Calculated properties

HSE06 on r2SCAN geometries gives an O atom (bonded to 2 In and 1 Ga; 2.79 Å from the defect) at an O vacancy (charge 0; the missing O was bonded to 1 In and 2 Ga; nearest metals Ga at 1.4 Å, Ga at 1.5 Å, In at 2.3 Å, In at 3.3 Å and In at 3.7 Å) in a-InGaZnO$_4$ cooled at a rate of 270 × 10¹² K/s (remark: such values missed their lab check; a learned potential made the glass; includes a lasting rearrangement of the glass) a ¹⁷O QCC (C_Q) of 3.65 MHz.